crystal  case  functional  remark  result
Sc-doped ZnO (P63mc, 1.39% of Zn sites substituted, 5.9×10²⁰ cm⁻³)  periodic array of neutral dopants, at the undoped r2SCAN lattice, no spin-orbit coupling  TASK on r2SCAN geometries  not checked against measurements  height of the Fermi level above the conduction band bottom in the undoped crystal with the same free-electron density and a uniform neutralising background 0.793 eV
In2O3 (Ia-3) with H on 1.04% of the O sites (4.8×10²⁰ cm⁻³)  periodic array of neutral dopants, at the undoped r2SCAN lattice, no spin-orbit coupling  LAK on r2SCAN geometries  not checked against measurements  ε_F − ε_c for rigid undoped-host bands at matched electron concentration 0.813 eV; g(E_F) of the undoped host in the rigid-band model at equal electron concentration 1.1e+21 per eV per cm³
crystalline InGaZnO₄ (R3m) containing 4.9×10²⁰ cm⁻³ of substitutional Ta on 4% of the Ga positions  crystal with Ga and Zn in separate layers, periodic array of neutral dopants, at the undoped r2SCAN lattice, no spin-orbit coupling  LAK on r2SCAN geometries  not checked against measurements  E_F − E_CBM 1.086 eV
InAlP2 (P-4m2) with Si on 12.5% of the In sites (1.4×10²¹ cm⁻³)  ordered alloy, periodic array of neutral dopants, at the undoped r2SCAN lattice, no spin-orbit coupling  LAK on r2SCAN geometries  not checked against measurements  ε_F − ε_c for rigid undoped-host bands at matched electron concentration 0.358 eV; g(E_F) of the undoped host in the rigid-band model at equal electron concentration 7.4e+21 per eV per cm³
Zn₂SnO₄ (P₄₁₂₂) with Ta at 6.25% of the Sn positions and a dopant density of 7.7×10^20 cm^-3  periodic array of neutral dopants, at the undoped r2SCAN lattice, no spin-orbit coupling  TASK on r2SCAN geometries  not checked against measurements  height of the Fermi level above the conduction band bottom in the undoped crystal with the same free-electron density and a uniform neutralising background 0.893 eV
BAs (F-43m) with Te replacing 1.56% of the As atoms (5.7×10²⁰ cm⁻³)  periodic array of neutral dopants, at the undoped r2SCAN lattice, no spin-orbit coupling  r²SCAN  not checked against measurements  E_F − E_CBM 0.193 eV
cubic SrTiO₃ (Pm-3m) doped with Y on 12.5% of the Sr sites (2.1×10²¹ cm⁻³)  periodic array of neutral dopants, at the undoped r2SCAN lattice, no spin-orbit coupling  LAK on r2SCAN geometries  not checked against measurements; forms that distort the whole host were lower  ε_F − ε_c for rigid undoped-host bands at matched electron concentration 0.214 eV; g(E_F) of the undoped host in the rigid-band model at equal electron concentration 1.7e+22 per eV per cm³
heavily silicon-doped GaAlAs₂ (P-4m2) with 12.5% aluminum-site substitution (1.4×10²¹ cm⁻³)  ordered alloy, periodic array of neutral dopants, at the undoped r2SCAN lattice, no spin-orbit coupling  r²SCAN  not checked against measurements  ε_F − ε_c for rigid undoped-host bands at matched electron concentration 0.552 eV; g(E_F) of the undoped host in the rigid-band model at equal electron concentration 7.2e+21 per eV per cm³
cubic BN (F-43m) with Sn on 1.56% of the B sites (1.3×10²¹ cm⁻³)  periodic array of neutral dopants, at the undoped r2SCAN lattice, no spin-orbit coupling  r²SCAN  not checked against measurements  height of the Fermi level above the conduction band bottom in the undoped crystal with the same free-electron density and a uniform neutralising background 0.481 eV
2H-CdSe (P6₃mc) with Ga substituting for 2.78% of the Cd, 4.9×10²⁰ cm⁻³  periodic array of neutral dopants, at the undoped r2SCAN+rVV10 lattice, no spin-orbit coupling  LAK on r2SCAN geometries  not checked against measurements  ε_F − ε_c for rigid undoped-host bands at matched electron concentration 1.016 eV; g(E_F) of the undoped host in the rigid-band model at equal electron concentration 1.1e+21 per eV per cm³
H-doped ZnO (P63mc, 1.39% of O sites substituted, 5.9×10²⁰ cm⁻³)  periodic array of neutral dopants, at the undoped r2SCAN lattice, no spin-orbit coupling  r²SCAN  not checked against measurements  ε_F − ε_c for rigid undoped-host bands at matched electron concentration 0.869 eV; g(E_F) of the undoped host in the rigid-band model at equal electron concentration 1.4e+21 per eV per cm³
ZnSe (F-43m) with Cl replacing 1.56% of the Se atoms (3.4×10²⁰ cm⁻³)  periodic array of neutral dopants, at the undoped r2SCAN lattice, no spin-orbit coupling  LAK on r2SCAN geometries  not checked against measurements  E_F − E_CBM 0.771 eV
cubic ZnS (F-43m) doped with Cl on 6.25% of the S sites (1.6×10²¹ cm⁻³)  periodic array of neutral dopants, at the undoped r2SCAN lattice, no spin-orbit coupling  HSE06 on r2SCAN geometries  not checked against measurements; the sampled k-points may miss some valleys  E_F − E_CBM 1.222 eV
Zn₂SnO₄ (P₄₁₂₂) with 25% of the Sn sites occupied by W (3.1×10²¹ cm⁻³)  periodic array of neutral dopants, at the undoped r2SCAN lattice, no spin-orbit coupling  LAK on r2SCAN geometries  not checked against measurements; dopant states pin the Fermi level, so the carrier count is an estimate  ε_F − ε_c for rigid undoped-host bands at matched electron concentration 0.213 eV; g(E_F) of the undoped host in the rigid-band model at equal electron concentration 4.6e+20 per eV per cm³
InAlP₂ in space group P-4m2 doped to 6.8×10²⁰ cm⁻³ with Se on the P sublattice (3.12% of sites)  ordered alloy, periodic array of neutral dopants, at the undoped r2SCAN lattice, no spin-orbit coupling  HSE06 on r2SCAN geometries  not checked against measurements; the sampled k-points may miss some valleys  E_F − E_CBM 0.292 eV
MgZnO₂, Pmc2₁ phase, with 6.25% of Mg replaced by Ce (1.3 × 10^21 cm^-3)  ordered alloy, periodic array of neutral dopants, at the undoped r2SCAN lattice, no spin-orbit coupling  HSE06 on r2SCAN geometries  not checked against measurements  ε_F − ε_c for rigid undoped-host bands at matched electron concentration 1.103 eV; g(E_F) of the undoped host in the rigid-band model at equal electron concentration 2.2e+21 per eV per cm³
α-Ga₂O₃ (R-3c) with F/(F+O) = 4.17% (2.6×10²¹ cm⁻³)  periodic array of neutral dopants, at the undoped r2SCAN lattice, no spin-orbit coupling  TASK on r2SCAN geometries  not checked against measurements  E_F − E_CBM 1.721 eV
In₂O₃:Ti (Ia-3, [Ti] = 4.8×10²⁰ cm⁻³, 1.56% of In sites)  periodic array of neutral dopants, site beside 6 O, at the undoped r2SCAN lattice, site symmetry 2, no spin-orbit coupling  LAK on r2SCAN geometries  not checked against measurements; another form is close in energy, and other methods may prefer it  ε_F − ε_c for rigid undoped-host bands at matched electron concentration 0.813 eV; g(E_F) of the undoped host in the rigid-band model at equal electron concentration 1.1e+21 per eV per cm³
2H-WSe₂ (space group P63/mmc) with Cl replacing 1.56% of the Se atoms (5.0×10²⁰ cm⁻³)  bulk layered crystal, periodic array of neutral dopants, at the undoped r2SCAN+rVV10 lattice, no spin-orbit coupling  LAK on r2SCAN+rVV10 geometries  not checked against measurements  ε_F − ε_c for rigid undoped-host bands at matched electron concentration 0.133 eV; g(E_F) of the undoped host in the rigid-band model at equal electron concentration 6e+21 per eV per cm³
R3m InGaZnO₄ with 11.1% of the Zn atoms replaced by B (1.4×10²¹ cm⁻³)  crystal with Ga and Zn in separate layers, periodic array of neutral dopants, at the undoped r2SCAN lattice, site symmetry m, no spin-orbit coupling  TASK on r2SCAN geometries  not checked against measurements; another form is close in energy, and other methods may prefer it  E_F − E_CBM 1.237 eV
2H-CdS (P6₃mc) with Br substituting for 1.39% of the S, 2.8×10²⁰ cm⁻³  periodic array of neutral dopants, at the undoped r2SCAN+rVV10 lattice, no spin-orbit coupling  r²SCAN  not checked against measurements  height of the Fermi level above the conduction band bottom in the undoped crystal with the same free-electron density and a uniform neutralising background 0.680 eV
In₂O₃:Te (Ia-3, [Te] = 9.5×10²⁰ cm⁻³, 3.12% of In sites)  periodic array of neutral dopants, site beside 6 O, at the undoped r2SCAN lattice, site symmetry 3, no spin-orbit coupling  r²SCAN  not checked against measurements; another form is close in energy, and other methods may prefer it  E_F − E_CBM 0.868 eV
InAlP₂ (P-4m2) doped with silicon to 6.8×10²⁰ cm⁻³ (6.25% of the aluminum sites)  ordered alloy, periodic array of neutral dopants, at the undoped r2SCAN lattice, no spin-orbit coupling  LAK on r2SCAN geometries  not checked against measurements; the sampled k-points may miss some valleys  height of the Fermi level above the conduction band bottom in the undoped crystal with the same free-electron density and a uniform neutralising background 0.247 eV
GaP (F-43m) with Sn replacing 3.12% of the Ga atoms (7.7×10²⁰ cm⁻³)  periodic array of neutral dopants, at the undoped r2SCAN lattice, no spin-orbit coupling  TASK on r2SCAN geometries  not checked against measurements; the sampled k-points may miss some valleys  E_F − E_CBM 0.211 eV